Relaxed structures from a DFT study of the As vacancy at the Ga core of the perfect 60° dislocation in GaAs (F-43m)

They can include metastable forms and reference structures, such as a clean host or a free molecule. Learned potentials proposed many of the starting structures, and made any amorphous part.

The defect in the dipole's cell (As287Ga288, charge +3), relaxed in r2SCAN:
575
Lattice="18.9511 -19.7375 -0.8986 22.6495 19.7375 0.508 0 0 16.0337" pbc="T T T"
As 24.835 -0.433 -0.225
As 23.019 -3.709 0.005
Ga 18.34 -2.874 -0.015
Ga 25.329 -2.874 0.011
Ga 23.184 -6.175 0.134
As 16.096 -3.746 0.074
As 20.617 -16.863 0.202
Ga 15.943 -16.022 0.181
Ga 23.005 -16.028 0.202
As 23.18 -13.562 0.231
Ga 25.548 -12.77 0.247
As 25.604 -10.279 0.226
Ga 20.924 -9.457 0.215
As 20.874 -6.993 0.154
As 27.956 -6.928 0.202
Ga 16.273 -6.188 0.213
As 30.332 -3.446 0.186
As 16.244 -13.581 0.312
Ga 18.56 -12.747 0.253
As 18.615 -10.288 0.26
Ga 27.952 -9.45 0.267
Ga 30.299 -6.012 0.268
Ga 14.075 -9.473 0.378
As 14.015 -7.051 0.383
Ga 11.646 -3.006 0.405
As 11.137 -0.634 0.377
As 11.789 -10.277 0.511
Ga 32.856 -2.753 0.467
Ga 9.479 -6.359 0.621
As 7.168 -7.05 0.73
As 40.42 -0.438 0.659
As 33.513 -0.262 0.732
Ga 35.918 0.499 0.655
As 36.181 2.946 0.653
As 9.472 -3.979 0.75
Ga 5.173 -2.855 0.879
Ga 34.492 7.059 0.945
Ga 1.188 0.437 1.042
As 5.704 -0.44 1.071
Ga 8.127 0.337 1.066
As 8.815 2.745 1.136
As 32.147 6.444 1.069
As 29.861 3.083 1.192
As 11.314 5.999 1.249
Ga 29.821 10.28 1.169
Ga 11.356 3.452 1.265
Ga 13.652 6.916 1.328
Ga 27.56 7.092 1.27
As 13.658 9.437 1.275
As 27.525 9.507 1.275
Ga 25.334 13.59 1.345
Ga 25.469 3.746 1.433
As 18.411 6.15 1.414
As 25.32 6.189 1.371
Ga 20.717 6.98 1.414
As 20.673 9.442 1.382
Ga 16.002 10.262 1.351
Ga 22.976 10.28 1.36
As 23.031 12.738 1.383
As 16.066 12.753 1.353
Ga 18.426 13.551 1.395
As 25.507 16.041 1.423
As 14.448 -0.533 1.541
As 16.26 2.836 1.466
As 23.232 2.86 1.518
Ga 18.565 3.685 1.5
Ga 31.924 4.16 1.488
As 18.623 16.018 1.451
Ga 20.998 16.862 1.461
Ga 16.683 0.39 1.666
Ga 23.631 0.419 1.738
As 21.371 -0.439 1.75
As 28.265 -0.372 1.781
As 19.519 -3.713 2.012
Ga 21.801 -2.882 1.978
Ga 19.704 -6.17 2.149
As 26.604 -3.666 2.061
Ga 14.932 -2.916 2.058
Ga 28.95 -2.789 2.126
Ga 30.247 0.878 2.122
As 17.082 -16.863 2.183
Ga 19.458 -16.024 2.182
Ga 22.026 -12.741 2.231
As 22.087 -10.273 2.222
Ga 24.42 -9.461 2.218
As 17.422 -7.009 2.219
As 24.388 -6.982 2.155
Ga 26.717 -6.148 2.182
As 19.688 -13.568 2.25
Ga 15.18 -12.723 2.34
As 29.117 -10.324 2.291
Ga 17.486 -9.457 2.27
As 31.475 -6.893 2.304
As 15.199 -10.289 2.371
Ga 12.877 -6.258 2.405
Ga 33.848 -6.117 2.439
As 12.746 -3.847 2.391
Ga 10.65 -9.513 2.542
As 34.007 -3.614 2.488
Ga 36.448 -2.843 2.546
As 10.618 -7.116 2.599
As 36.947 -0.405 2.655
Ga 39.328 0.431 2.657
Ga 6.079 -6.208 2.759
Ga 8.464 -3.083 2.793
Ga 32.544 0.717 2.81
Ga 35.457 3.809 2.82
As 6.164 -3.777 2.862
As 35.534 6.224 2.949
As 2.264 -0.415 3.043
As 9.046 -0.719 3.094
Ga 4.641 0.433 3.072
As 5.189 2.861 3.102
As 33.189 3.055 3.11
Ga 7.642 3.621 3.133
Ga 30.985 7.147 3.142
Ga 28.739 3.912 3.25
As 7.754 6.11 3.157
Ga 10.136 6.885 3.232
As 30.969 9.541 3.165
As 12.671 2.709 3.309
As 28.717 6.318 3.256
Ga 12.487 10.31 3.257
Ga 26.396 10.311 3.296
As 26.429 12.745 3.337
Ga 13.151 0.245 3.425
Ga 14.996 3.636 3.428
As 14.883 6.12 3.357
As 21.889 6.157 3.425
Ga 17.211 6.962 3.405
Ga 24.167 7.006 3.381
As 17.184 9.44 3.364
As 24.118 9.455 3.359
Ga 19.512 10.26 3.386
As 19.575 12.728 3.398
Ga 21.903 13.562 3.396
Ga 24.434 16.889 3.44
As 19.78 2.856 3.53
As 26.589 2.902 3.458
Ga 22.057 3.701 3.51
As 22.1 16.022 3.458
As 17.904 -0.441 3.717
Ga 20.17 0.41 3.716
Ga 27.043 0.484 3.743
As 24.823 -0.441 3.786
As 23.015 -3.712 4.014
Ga 18.339 -2.874 3.993
Ga 25.324 -2.879 4.022
Ga 23.184 -6.177 4.143
As 16.096 -3.746 4.083
As 20.593 -16.854 4.184
Ga 22.99 -16.028 4.196
As 23.176 -13.562 4.236
As 25.602 -10.28 4.233
Ga 20.929 -9.455 4.224
As 20.875 -6.992 4.163
As 27.956 -6.93 4.211
Ga 16.273 -6.188 4.223
As 30.334 -3.448 4.197
Ga 16.104 -16.035 4.256
As 16.271 -13.58 4.328
Ga 25.545 -12.771 4.253
Ga 18.575 -12.74 4.266
As 18.623 -10.283 4.27
Ga 27.951 -9.451 4.275
Ga 30.298 -6.008 4.278
Ga 14.076 -9.474 4.392
As 14.015 -7.052 4.393
Ga 11.647 -3.007 4.413
As 11.137 -0.636 4.385
As 11.79 -10.28 4.525
Ga 32.863 -2.75 4.5
Ga 9.481 -6.363 4.63
As 7.167 -7.045 4.744
As 40.409 -0.426 4.653
Ga 35.91 0.447 4.69
As 9.473 -3.981 4.758
As 33.501 -0.329 4.754
As 36.443 2.871 4.81
Ga 5.173 -2.859 4.89
Ga 1.179 0.444 5.044
Ga 34.451 7.055 4.981
As 5.702 -0.442 5.081
Ga 8.124 0.338 5.074
As 8.812 2.746 5.144
Ga 32.119 3.985 5.14
As 32.137 6.368 5.104
As 29.897 3.109 5.215
Ga 29.816 10.287 5.2
Ga 11.355 3.452 5.273
As 11.313 6 5.257
Ga 13.652 6.918 5.336
Ga 27.565 7.079 5.285
As 13.658 9.44 5.282
As 27.527 9.498 5.285
As 18.414 6.149 5.424
As 25.32 6.185 5.384
Ga 20.721 6.978 5.426
As 20.675 9.441 5.392
Ga 16.001 10.272 5.353
Ga 22.979 10.278 5.372
As 23.032 12.737 5.394
As 16.061 12.767 5.351
Ga 18.422 13.563 5.396
Ga 25.335 13.589 5.357
As 18.614 16.033 5.449
As 25.506 16.041 5.433
As 14.449 -0.532 5.55
As 16.267 2.837 5.477
As 23.221 2.855 5.537
Ga 18.575 3.685 5.514
Ga 25.454 3.742 5.465
Ga 20.99 16.871 5.463
Ga 16.684 0.391 5.676
As 21.368 -0.441 5.761
As 28.277 -0.371 5.789
Ga 23.628 0.414 5.751
As 19.517 -3.714 6.021
Ga 21.799 -2.883 5.988
As 26.603 -3.667 6.069
Ga 14.933 -2.915 6.067
Ga 28.948 -2.788 6.13
Ga 30.268 0.886 6.099
As 17.188 -16.883 6.246
Ga 19.521 -16.023 6.215
Ga 22.034 -12.737 6.242
As 22.092 -10.27 6.231
Ga 24.423 -9.459 6.228
As 17.423 -7.009 6.228
As 24.389 -6.982 6.164
Ga 19.704 -6.17 6.158
Ga 26.717 -6.148 6.191
As 19.703 -13.564 6.264
Ga 15.185 -12.726 6.347
As 29.115 -10.326 6.299
Ga 17.488 -9.457 6.278
As 31.476 -6.898 6.312
As 15.203 -10.292 6.381
Ga 12.877 -6.257 6.414
As 12.747 -3.846 6.4
Ga 33.851 -6.132 6.456
As 34.012 -3.645 6.504
Ga 10.647 -9.516 6.555
As 10.619 -7.118 6.609
Ga 36.447 -2.866 6.565
As 36.964 -0.434 6.681
Ga 39.344 0.421 6.674
Ga 6.081 -6.213 6.777
Ga 8.463 -3.082 6.799
Ga 32.571 0.724 6.81
Ga 35.461 3.795 6.845
As 6.165 -3.78 6.874
As 2.257 -0.408 7.046
As 35.543 6.214 6.957
As 9.045 -0.717 7.101
Ga 4.635 0.438 7.078
As 5.174 2.866 7.104
As 33.182 3.073 7.072
Ga 7.633 3.621 7.138
Ga 31.003 7.12 7.137
Ga 28.769 3.907 7.249
As 7.75 6.11 7.165
Ga 10.134 6.883 7.239
As 30.973 9.519 7.178
As 12.67 2.71 7.316
As 28.727 6.312 7.269
Ga 12.486 10.307 7.265
Ga 26.402 10.303 7.309
As 26.431 12.74 7.347
Ga 13.15 0.246 7.433
Ga 14.994 3.637 7.434
As 14.882 6.121 7.364
As 21.896 6.156 7.439
Ga 17.21 6.965 7.41
Ga 24.175 7.002 7.397
As 17.182 9.444 7.367
As 24.121 9.453 7.372
Ga 19.509 10.265 7.391
As 19.571 12.735 7.401
Ga 21.9 13.569 7.401
Ga 24.429 16.895 7.446
As 19.793 2.859 7.549
As 26.613 2.907 7.473
Ga 22.075 3.701 7.538
As 22.094 16.03 7.462
As 17.905 -0.439 7.727
Ga 20.171 0.411 7.727
Ga 27.051 0.486 7.744
As 24.829 -0.439 7.794
As 23.015 -3.711 8.022
Ga 18.34 -2.873 8.002
Ga 25.324 -2.878 8.028
As 16.096 -3.745 8.091
As 20.617 -16.857 8.223
Ga 23.003 -16.027 8.219
As 23.18 -13.561 8.248
As 25.603 -10.28 8.243
Ga 20.931 -9.454 8.233
As 20.876 -6.991 8.172
As 27.957 -6.931 8.219
Ga 16.274 -6.187 8.231
Ga 23.185 -6.176 8.151
As 30.336 -3.451 8.201
Ga 16.123 -16.033 8.267
As 16.275 -13.579 8.338
Ga 25.547 -12.77 8.264
Ga 18.578 -12.74 8.275
As 18.625 -10.283 8.278
Ga 27.952 -9.451 8.284
Ga 30.299 -6.009 8.285
Ga 14.076 -9.475 8.399
As 14.016 -7.052 8.401
Ga 11.646 -3.006 8.421
As 11.136 -0.634 8.393
As 11.793 -10.288 8.532
Ga 32.868 -2.753 8.501
Ga 9.478 -6.357 8.635
As 40.418 -0.433 8.673
Ga 35.911 0.442 8.697
As 7.172 -7.062 8.758
As 9.471 -3.978 8.765
As 33.503 -0.333 8.762
As 36.471 2.862 8.817
Ga 5.171 -2.852 8.895
Ga 34.462 7.043 8.992
As 5.699 -0.436 9.085
Ga 8.122 0.338 9.081
Ga 1.186 0.443 9.058
As 8.807 2.747 9.149
Ga 32.155 3.968 9.118
As 32.15 6.353 9.108
As 29.926 3.107 9.228
Ga 29.833 10.263 9.217
Ga 11.352 3.452 9.28
As 11.311 5.999 9.265
Ga 13.65 6.917 9.344
Ga 27.582 7.07 9.295
As 13.657 9.437 9.29
As 27.535 9.491 9.299
As 18.411 6.152 9.43
As 25.335 6.183 9.4
Ga 20.717 6.982 9.432
As 20.672 9.445 9.397
Ga 16.002 10.261 9.363
Ga 22.975 10.282 9.377
As 16.066 12.749 9.362
As 23.029 12.741 9.398
Ga 18.424 13.554 9.409
Ga 25.332 13.593 9.361
As 25.504 16.045 9.437
As 16.261 2.837 9.483
Ga 18.567 3.687 9.519
Ga 25.522 3.741 9.502
As 18.62 16.021 9.466
Ga 20.993 16.865 9.477
As 14.448 -0.531 9.558
As 23.27 2.865 9.563
Ga 16.683 0.392 9.684
As 21.375 -0.436 9.77
As 28.284 -0.372 9.791
Ga 23.637 0.42 9.758
As 19.52 -3.711 10.03
Ga 21.802 -2.879 9.996
As 26.604 -3.667 10.075
Ga 14.932 -2.914 10.075
Ga 28.948 -2.788 10.128
Ga 30.284 0.876 10.087
Ga 19.504 -16.024 10.239
As 22.09 -10.271 10.241
Ga 24.422 -9.459 10.237
As 17.424 -7.008 10.237
As 24.388 -6.982 10.172
Ga 19.705 -6.168 10.166
Ga 26.717 -6.149 10.198
As 17.159 -16.879 10.282
As 19.7 -13.566 10.276
Ga 22.033 -12.738 10.253
As 29.116 -10.327 10.308
Ga 17.487 -9.458 10.286
As 31.476 -6.902 10.319
Ga 15.171 -12.73 10.352
As 15.203 -10.294 10.387
Ga 12.877 -6.256 10.42
As 12.746 -3.844 10.408
Ga 10.645 -9.504 10.549
Ga 33.854 -6.147 10.461
As 34.022 -3.663 10.498
As 10.616 -7.109 10.612
Ga 36.452 -2.868 10.578
As 36.968 -0.434 10.691
Ga 39.345 0.422 10.685
Ga 6.078 -6.205 10.775
Ga 8.463 -3.081 10.808
Ga 32.585 0.726 10.814
Ga 35.474 3.76 10.838
As 6.163 -3.774 10.877
As 35.539 6.198 10.973
As 9.045 -0.717 11.108
As 2.262 -0.412 11.058
Ga 4.639 0.438 11.089
As 5.186 2.864 11.121
As 33.193 3.069 11.087
Ga 7.64 3.62 11.15
As 7.753 6.11 11.175
Ga 10.135 6.883 11.249
Ga 31.041 7.067 11.161
As 30.991 9.482 11.198
As 12.668 2.71 11.324
Ga 28.923 3.909 11.32
As 28.749 6.31 11.285
Ga 12.486 10.305 11.273
Ga 26.397 10.31 11.309
Ga 13.15 0.246 11.441
Ga 14.992 3.637 11.442
As 14.88 6.12 11.372
As 21.891 6.159 11.442
Ga 17.209 6.963 11.419
Ga 24.17 7.008 11.397
As 17.181 9.44 11.379
As 24.117 9.458 11.375
Ga 19.509 10.261 11.4
As 19.573 12.728 11.413
As 26.429 12.745 11.35
Ga 21.901 13.565 11.411
As 19.783 2.859 11.548
As 26.725 2.93 11.523
Ga 22.061 3.703 11.53
As 22.098 16.024 11.473
Ga 24.432 16.892 11.455
As 17.905 -0.438 11.734
Ga 20.171 0.412 11.733
Ga 27.061 0.498 11.744
As 24.84 -0.43 11.8
As 23.02 -3.706 12.031
Ga 18.341 -2.872 12.011
Ga 25.33 -2.871 12.034
As 16.097 -3.743 12.099
As 20.616 -16.86 12.236
Ga 23.004 -16.028 12.23
Ga 20.928 -9.454 12.242
As 20.876 -6.991 12.18
As 27.956 -6.932 12.227
Ga 16.276 -6.183 12.239
Ga 23.186 -6.173 12.159
As 30.335 -3.458 12.204
Ga 16.07 -16.029 12.303
As 16.265 -13.58 12.344
As 23.18 -13.562 12.258
Ga 25.547 -12.771 12.273
Ga 18.572 -12.741 12.284
As 18.621 -10.284 12.288
As 25.603 -10.28 12.252
Ga 27.951 -9.452 12.293
Ga 30.298 -6.016 12.292
Ga 14.083 -9.464 12.402
As 14.019 -7.044 12.409
Ga 11.646 -3.005 12.429
As 11.136 -0.634 12.401
As 11.795 -10.245 12.53
Ga 32.869 -2.814 12.495
Ga 9.479 -6.359 12.644
As 33.555 -0.389 12.723
As 40.42 -0.437 12.681
Ga 35.951 0.464 12.712
As 7.168 -7.048 12.756
As 9.472 -3.979 12.774
Ga 5.172 -2.854 12.904
As 36.391 2.889 12.882
Ga 34.45 7.104 12.988
As 5.703 -0.438 13.095
Ga 8.126 0.338 13.09
Ga 1.188 0.44 13.068
As 32.197 6.262 13.13
As 8.813 2.746 13.16
Ga 29.826 10.282 13.199
As 30.209 3.24 13.339
Ga 11.354 3.451 13.289
As 11.313 5.999 13.274
Ga 27.569 7.084 13.286
As 13.658 9.436 13.299
As 27.53 9.503 13.297
Ga 32.636 3.854 13.403
As 18.41 6.151 13.439
As 25.325 6.188 13.398
Ga 13.651 6.916 13.353
Ga 20.716 6.981 13.438
As 20.672 9.443 13.406
Ga 16.002 10.262 13.375
Ga 22.975 10.281 13.384
As 23.03 12.739 13.407
As 16.064 12.751 13.376
Ga 18.423 13.55 13.419
Ga 25.333 13.591 13.369
As 25.506 16.043 13.447
As 16.26 2.837 13.49
As 23.238 2.859 13.548
Ga 18.566 3.686 13.525
Ga 25.475 3.744 13.468
As 18.622 16.017 13.476
Ga 20.996 16.862 13.486
As 14.448 -0.532 13.566
Ga 16.683 0.391 13.691
As 21.373 -0.439 13.776
As 28.282 -0.361 13.798
Ga 23.634 0.419 13.762
As 19.518 -3.715 14.038
Ga 21.8 -2.882 14.004
Ga 30.224 0.97 14.028
As 26.612 -3.656 14.084
Ga 14.932 -2.914 14.084
Ga 28.963 -2.785 14.14
Ga 19.501 -16.023 14.246
As 22.09 -10.27 14.249
Ga 24.423 -9.457 14.245
As 17.418 -7.015 14.244
As 24.391 -6.978 14.18
Ga 19.701 -6.174 14.175
Ga 26.721 -6.142 14.206
As 17.152 -16.885 14.28
As 19.697 -13.566 14.283
Ga 22.032 -12.737 14.261
As 29.116 -10.326 14.316
Ga 17.474 -9.468 14.294
As 31.475 -6.901 14.329
Ga 15.153 -12.749 14.354
As 15.185 -10.306 14.393
Ga 12.877 -6.255 14.429
As 12.746 -3.844 14.416
Ga 33.852 -6.144 14.478
As 34.017 -3.653 14.521
Ga 10.649 -9.505 14.561
As 10.617 -7.11 14.625
Ga 36.455 -2.871 14.585
As 36.972 -0.44 14.705
Ga 32.437 0.37 14.736
Ga 39.347 0.414 14.695
Ga 34.934 3.787 14.684
Ga 6.078 -6.206 14.782
Ga 8.464 -3.083 14.817
As 6.164 -3.775 14.886
As 35.502 6.179 14.945
As 9.046 -0.718 15.118
As 2.264 -0.415 15.067
Ga 4.641 0.436 15.098
As 5.188 2.863 15.13
Ga 31.006 7.113 15.077
Ga 7.642 3.62 15.159
Ga 28.798 3.948 15.219
As 7.754 6.109 15.184
As 30.979 9.514 15.178
As 12.669 2.709 15.333
As 28.724 6.342 15.285
Ga 10.136 6.883 15.258
Ga 12.486 10.304 15.282
Ga 26.396 10.31 15.314
Ga 13.15 0.246 15.45
As 14.881 6.12 15.382
As 21.889 6.158 15.449
Ga 17.209 6.962 15.428
Ga 24.167 7.008 15.401
As 17.182 9.44 15.389
As 24.117 9.457 15.383
Ga 19.51 10.26 15.41
As 19.574 12.728 15.423
As 26.429 12.745 15.359
Ga 21.902 13.563 15.42
As 26.645 2.921 15.47
Ga 14.993 3.637 15.451
Ga 22.056 3.702 15.533
As 22.1 16.022 15.483
Ga 24.434 16.89 15.464
As 19.779 2.858 15.555
As 17.904 -0.441 15.742
Ga 20.169 0.411 15.74
Ga 27.054 0.501 15.756
